DFT results

- BaSrAlNbO6 [F-43m]: OFR2 (remark: doubtful: the cell and its end members may not have kept one structure) Sr2AlNbO6–Ba2AlNbO6 mixing energy (Fm-3m endmembers as reference) 6.897 meV/atom